Compound, Space group, Case, Theory, Remark, Result
clean Co(0001), -, "ordered monolayer of the amine C18H39N (R-NH2 → RNH2*, R = octadecyl)", r2SCAN+rVV10 on rev-vdW-DF2 geometries, "not checked against measurements; a small difference, which magnifies errors", "incremental reaction energy per added molecule (3.81 → 4.76 nm⁻², negative if exothermic) -1.8 eV; incremental reaction energy per added molecule (4.76 → 5.44 nm⁻², negative if exothermic) -1.9 eV"
clean (100) surface of TiN, -, "(1-ethyl-1,4-cyclohexadiene)(ethylbenzene)ruthenium adsorbed on a full inhibitor layer of ethanol (bound by EtOH → C2H5O* + ½ H2; 6.7 per nm²), less one molecule per cell,, 1.78 nm² cell", optB88-vdW//r2SCAN+rVV10, not checked against measurements; its electronic state is in doubt, "molecular adsorption energy, E(surface + molecule) − E(surface) − E(molecule) -0.97 eV"
the gas-phase dissociative electron attachment e⁻ + AsBr → As⁻ + Br, -, -, B2GP-PLYP-D3(BJ)//ωB97X-D3(BJ), not checked against measurements, thermochemical threshold Eth(0 K) 1.88 eV
amorphous InGaZnO4 of low density (5.24 g/cm³), -, "O atom (neighbours Ga at 1.84 Å (which has 4 O), In at 2.11 Å (5 O), In at 2.12 Å (4 O); 2.98 Å from the defect) at an O vacancy (charge +2; the missing O was bonded to 2 In and 2 Zn; nearest metals Zn at 2.3 Å, In at 2.5 Å, Zn at 3.1 Å, Ga at 3.3 Å and In at 3.3 Å), 1 eV broadening, energy scale calibrated to ZnO's measured peak", r2SCAN with a full core hole, not checked against measurements; a learned potential made the glass, O K-edge absorption intensity at the top of peak 1 of 2 (as a cross section) 0.86 Mb; O K-edge absorption cross section at the 2nd of 2 peaks 1.10 Mb
O vacancy near the Al2O3/As-terminated In0.5Ga0.5As(001) interface, -, "5.2 Å into the amorphous Al2O3 from interface 1, the upper As-terminated (001) face of In0.5Ga0.5As against Al2O3, total charge +1, reaction: H in the O vacancy → the vacancy + H on a nearby anion", HSE06, one path at one site in one model; not checked against measurements, forward activation energy 3.16 eV
"loss of one H atom from adsorbed SiHN(CH3)2 to the surface, forming SiN(CH3)2* and H*, on Si-terminated Mo3Si(110)", -, -, optB88-vdW//rev-vdW-DF2, the same calculation in rev-vdW-DF2 missed its lab check; the top lies below the separated reactants or products, "forward barrier Ea,fwd, referenced to the adsorbed reactant 0.35 eV"
clean W(110), -, "bis(ethylcyclopentadienyl)ruthenium adsorbed on a full inhibitor layer of (dimethylamino)trimethylsilane (bound by SiMe3(NMe2) → SiC5H14N* + ½ H2; 2.0 per nm²), less one molecule per cell,, 1.48 nm² cell", transition-state theory on r2SCAN+rVV10, not checked against measurements; with estimated vibrations, "Arrhenius Ea for molecular desorption at 250 °C 1.63 eV; log10(A_des / s⁻¹) for molecular desorption at 250 °C 18.7; lg(k_des/s⁻¹), molecular desorption, T = 150 °C -0.8; lg(k_des/s⁻¹), molecular desorption, T = 250 °C 3.0; lg(k_des/s⁻¹), molecular desorption, T = 350 °C 5.5"
aqueous half-reaction [SnF2(OH)2(H2O)2] + 2 e⁻ ⇌ [SnF2(OH)2]²⁻ + 2 H2O, -, -, r2SCAN-D4/SMD//B3LYP-D4 with 12 explicit outer waters, the method's mean absolute error on like measurements is 0.30 V, standard electrode potential relative to the standard hydrogen electrode (SHE) -0.36 V
hafnium-doped wurtzite GaN (6.25% of the cation sites) with 2.08% compensating cation vacancies, -, "stress-free, one quasi-random Ga44Hf3N48 cell", r2SCAN+rVV10, -, "mean Ga charge state from Bader partitioning, positive for electron loss 1.66 e; mean Hf charge state from Bader partitioning, positive for electron loss 2.36 e; mean N charge state from Bader partitioning, positive for electron loss -1.67 e"
alpha-GeSe, Pnma, Al on Ge's site, r2SCAN+rVV10, -, QTAIM charge of the Al atom with the defect in the +1 charge state 2.11 e; QTAIM charge of the Al atom with the defect in the 0 charge state 1.61 e; QTAIM charge of the Al atom with the defect in the -1 charge state 1.64 e
clean Mo(110), -, "bis(ethylcyclopentadienyl)ruthenium adsorbed on a full inhibitor layer of pyridine (bound by pyridine → C5H4N* + ½ H2; 4.6 per nm²), 1.54 nm² cell, gas at 10 Pa", transition-state theory on rev-vdW-DF2//r2SCAN+rVV10, not checked against measurements; with estimated vibrations, "log10 θ_mol,eq (fractional, non-reactive) at 250 °C -8.8"
Ni2Al3, P-3m1, "interstitial Ni, in an open site, not as a dumbbell, lowest such form found", PBEsol + dilute-defect thermodynamics with r2SCAN vibrations, not checked against measurements, "base-10 logarithm of the equilibrium number of defects per lattice site at 400 °C in the stoichiometric compound -3.9; log10 ceq (per lattice site) at 400 °C, Al-rich by 0.2 at.% -4.8; log10 ceq (per lattice site) at 400 °C, Ni-rich by 0.2 at.% -2.5"